DFT results

## amorphous SiO2 surface with an OH density of 4.1 nm⁻², reaction Ru(dmbd)(CO)3 → Ru(dmbd)(CO)2* + CO (Ru(dmbd)(CO)3 = tricarbonyl(2,3-dimethylbutadiene)ruthenium) at a full inhibitor layer of bis(dimethylamino)dimethylsilane (bound by SiMe2(NMe2)2 + H* → SiC4H12N* + C2H7N; 2.1 per nm²), 1.45 nm² periodic slab, gas held at 10 Pa
transition-state theory on ωB97M-V//r2SCAN+rVV10 results
remark: not checked against measurements; one patch of a glass that a learned potential made; the slab has a lower form; with estimated vibrations
log10 of the net rate per site in s⁻¹, ignoring competing reactions (150 °C): -17.4
log10 of the net rate per site in s⁻¹, ignoring competing reactions (250 °C): -14.8
log10 of the net rate per site in s⁻¹, ignoring competing reactions (350 °C): -12.9

## clean TiN (100) facet, reaction Ru(dmbd)(CO)3 → Ru(dmbd)(CO)2* + CO* (Ru(dmbd)(CO)3 = tricarbonyl(2,3-dimethylbutadiene)ruthenium), 1.16 nm² periodic slab, gas held at 10 Pa
transition-state theory on optB88-vdW//r2SCAN+rVV10 results
remark: r2SCAN+rVV10 missed its lab check on sticking probabilities; the product can fall back, so it assumes a further step that takes 1 s; with estimated vibrations
log10 of the net rate per site in s⁻¹, ignoring competing reactions (150 °C): -2.5
log10 of the net rate per site in s⁻¹, ignoring competing reactions (250 °C): -4.0
log10 of the net rate per site in s⁻¹, ignoring competing reactions (350 °C): -6.0
log10 of the net rate per site in s⁻¹, ignoring competing reactions (450 °C): -7.4

## bare Ru(0001), reaction C2H5O* → C2H4O + H* at a full inhibitor layer of ethanol (bound by EtOH → C2H5O* + ½ H2; 5.7 per nm²), 1.57 nm² cell
transition-state theory on optB88-vdW//r2SCAN+rVV10 results
remark: r2SCAN+rVV10 missed its lab check on layers' densities and losses; the loss may only thin the layer
log10 of the net rate per site in s⁻¹, ignoring competing reactions (150 °C): 4.8
log10 of the net rate per site in s⁻¹, ignoring competing reactions (250 °C): 7.2
log10 of the net rate per site in s⁻¹, ignoring competing reactions (350 °C): 8.6
log10 of the net rate per site in s⁻¹, ignoring competing reactions (450 °C): 9.3

## amorphous Al2O3 surface with an OH density of 7.2 nm⁻², reaction O-H* + MoO2Cl2 → O-MoO2Cl* + HCl at a full inhibitor layer of benzotriazole (bound by benzotriazole + OH* → C6H4N3* + H2O; 3.6 per nm²), 1.11 nm² periodic slab, gas held at 10 Pa
transition-state theory on r2SCAN+rVV10 results
remark: not checked against measurements; one patch of a glass that a learned potential made; the slab has a lower form; with estimated vibrations
log10 of the net rate per site in s⁻¹, ignoring competing reactions (250 °C): -10.4
log10 of the net rate per site in s⁻¹, ignoring competing reactions (400 °C): -8.4
log10 of the net rate per site in s⁻¹, ignoring competing reactions (550 °C): -7.0

## clean (111) surface of copper, reaction [C4H9S]* + Si2Cl6 → Cl* + [C4H9S]Si(SiCl3)Cl2 at a full inhibitor layer of butanethiol (bound by BuSH → C4H9S* + ½ H2; 6.1 per nm²), less one molecule per cell,, 1.48 nm² periodic slab, gas held at 10 Pa
transition-state theory on rev-vdW-DF2//r2SCAN+rVV10 results
remark: not checked against measurements; with estimated vibrations
log10 of the net rate per site in s⁻¹, ignoring competing reactions (250 °C): -16.7
log10 of the net rate per site in s⁻¹, ignoring competing reactions (400 °C): -13.0
log10 of the net rate per site in s⁻¹, ignoring competing reactions (550 °C): -10.6

## Si(100)-2×1:H, with a single H on every dimer atom, reaction Si-H* + HfCp(NMe2)3 → Si-NMe2* + HfH(C5H5)(NMe2)2 (HfCp(NMe2)3 = (cyclopentadienyl)tris(dimethylamido)hafnium), 1.18 nm² periodic slab, gas held at 10 Pa
transition-state theory on optB88-vdW//r2SCAN+rVV10 results
remark: r2SCAN+rVV10 missed its lab check on sticking probabilities; a lower path may exist; with estimated vibrations
log10 of the net rate per site in s⁻¹, ignoring competing reactions (150 °C): -6.7
log10 of the net rate per site in s⁻¹, ignoring competing reactions (250 °C): -5.9
log10 of the net rate per site in s⁻¹, ignoring competing reactions (350 °C): -5.3
log10 of the net rate per site in s⁻¹, ignoring competing reactions (450 °C): -4.9

## amorphous TiO2 surface with an OH density of 4.1 nm⁻², reaction MoCl5 → MoCl4* + Cl* at a full inhibitor layer of butylphosphonic acid (bound by BuPO3H2 + OH* → PC4H10O3* + H2O; 3.4 per nm²), less one molecule per cell,, 1.46 nm² periodic slab, gas held at 10 Pa
transition-state theory on r2SCAN+rVV10 results
remark: not checked against measurements; from a constrained structure, not a true saddle; one patch of a glass that a learned potential made; the product can fall back, so it assumes a further step that takes 1 s; the reference layer relaxed to a lower form; with estimated vibrations
log10 of the net rate per site in s⁻¹, ignoring competing reactions (250 °C): -7.4
log10 of the net rate per site in s⁻¹, ignoring competing reactions (400 °C): -8.9
log10 of the net rate per site in s⁻¹, ignoring competing reactions (550 °C): -9.8

## hydroxylated monoclinic ZrO2(-111) with 4.5 bridging OH nm⁻², reaction O-H* + HfCl4 → O-HfCl3* + HCl at a full inhibitor layer of (dimethylamino)trimethylsilane (bound by SiMe3(NMe2) + H* → SiC3H9* + C2H7N; 3.0 per nm²), 1.33 nm² periodic slab, gas held at 10 Pa
transition-state theory on optB88-vdW//r2SCAN+rVV10 results
remark: not checked against measurements; a higher saddle may lie on the way; from a constrained structure, not a true saddle; the separated products may be too high; the true top may be higher; with estimated vibrations
log10 of the net rate per site in s⁻¹, ignoring competing reactions (150 °C): -19.6
log10 of the net rate per site in s⁻¹, ignoring competing reactions (250 °C): -15.4
log10 of the net rate per site in s⁻¹, ignoring competing reactions (350 °C): -12.5